C4NbZr3 (Pm-3m, cubic) was studied in PET-OMat-S (machine-learned potential), where its average volume per atom equals 12.6 A^3/atom.